Computed values

Crystal, Symmetry, Theory, Remark, Maximum zone-center phonon frequency (no LO-TO splitting) [cm⁻¹]
RbBC7, Amm2, PET-OMAD-S (machine-learned potential), without LO-TO splitting, 1475